DFT results

Crystal  Space group  Case  Theory  Remark  Result
NiV2Se6  C2/m  As substituting for Se (site 2 of 3), 1 in 18  HSE06+D3(BJ)  -  density of states within about 0.4 eV of the Fermi energy 0.225 states/eV per atom
γ-CuTi-type AgTi  -  Cu_Ag center, substitution level 1/16  GGA-PBEsol  -  substitution energy 0.22 eV
CrTi₂CN₂  #107  neutral Nᵢ center, 30-atom supercell  PBEsol+DMFT  not the ground state  largest persistent d-electron local moment in the paramagnet 2.235 μ_B; largest instantaneous d-shell moment m_inst 2.683 μ_B
Ti₃CN₂  #11  Si_C center, substitution level 1/4  GGA-PBEsol  -  substitution energy 4.25 eV
intermetallic RuNi₇  #225  Pd_Ru center, substitution level 1/4  r²SCAN  -  density of states within about 0.4 eV of the Fermi energy 1.117 states/eV per atom; degree of spin polarisation around E_F -63.35 %; total spin moment m_s of the cell 26.41 μ_B; maximum site-projected spin moment 1.456 μ_B
TaS₂H  #160  two-dimensional crystal, thickness 1 layer  LDA  -  ΔH_f -1.06 eV per atom
cadmium gallium bismuth sulfide CdGa₄Bi₄S  #160  (010) facet, 4.4 Å thick  HSE  -  calculated minimum direct band gap 1.777 eV
Ga3Al2N4P  Cm  Sn substituting for Ga (next to 4 N), 1 in 9  GGA-PBEsol  -  substitution energy 2.43 eV
lithium tin selenide LiSn₇Se₈  #139  distant dopant pair  TM  doubtful: it includes the strain energy of another functional's geometry  binding energy E_b of the defect pair (negative for attraction) 0.192 eV
intermetallic Ca₃MgIn₄(110)  #123  7.9 Å thick  r²SCAN  doubtful: the cell's symmetry or starting geometry may have kept it from a lower structure  work function 3.50 eV
magnesium oxide MgO₂  #205  Lu_Mg center, substitution level 1/16  r²SCAN  -  a-axis length 4.874 angstrom; average of the 6 shortest interatomic distances from the doping site 2.199 angstrom; ΔV_atom/V_atom 2.498 %
Ag3Cu7  P4/mmm  -  r²SCAN  -  V/N 13.2 Å^3/atom
potassium rhodium phosphide KRh₂P₂  #139  (100) facet, 3.9 Å thick  WC  -  surface formation energy 1.24 J/m²
intermetallic NiCo₃Al₄  #65  -  GGA-PBEsol  -  density of states within about 0.4 eV of the Fermi energy 0.560 states/eV per atom
Ti2FePtSb2  I-42d  (110) surface, 6.4 Å film  vdW-DF3-opt2  doubtful: it includes the strain energy of another functional's geometry  surface formation energy 1.78 J/m²
WTaSSe₃  #156  Bi_W center (next to 6 Se), substitution level 1/6  HSE06+D3(BJ)  -  substitution energy 4.75 eV
Zn₃Cd₃S₄Se₂(100)  #5  18.1 Å thick  r2SCAN+SOC  -  calculated minimum direct band gap 1.956 eV
La3GaO  C2/m  neutral La vacancy (15-fold site), 30-atom cell  LDA  -  density of states within about 0.4 eV of the Fermi energy 0.953 states/eV per atom
intermetallic Ti₅Mn₄Cu  #123  -  SOGGA  doubtful: it includes the strain energy of another functional's geometry  ΔH_f -0.21 eV per atom
intermetallic ScAg₈Zn₂  #12  -  optPBE-vdW  -  density of states within about 0.4 eV of the Fermi energy 0.314 states/eV per atom
barium rhodium phosphide BaRh₂P₂  #139  -  HSE  -  density of states within about 0.4 eV of the Fermi energy 0.451 states/eV per atom
intermetallic TiMo₃(110)  #225  6.6 Å thick  r²SCAN  -  average distance from each atom to its closest neighbor 2.673 angstrom; slab thickness between the outermost nuclei 4.518 angstrom; shortest nearest-neighbor distance 2.621 angstrom
HfTi4MoN6  C2/m  neutral O interstitial, 36-atom cell  GGA-PBEsol  -  density of states within about 0.4 eV of the Fermi energy 0.371 states/eV per atom
intermetallic Ce₂Ni₂Sn(001)  #71  7.7 Å thick  PET-OMat-S (machine-learned potential)  -  surface formation energy 0.88 J/m²